First-principles data

Calculations on the acid dissociation [Ge(C6H6O7)(OH)2(H2O)] ⇌ [Ge(C6H5O7)(OH)2(H2O)]⁻ + H⁺ in water (ligand, in any protonation state: citrate) with ωB97M-V/C-PCM//B3LYP-D4 with no outer waters and a literature proton hydration energy (remark: the same calculation in ωB97M-V/SMD missed its lab check) yield a dissociation constant (pKa, 25 °C) of -5.3.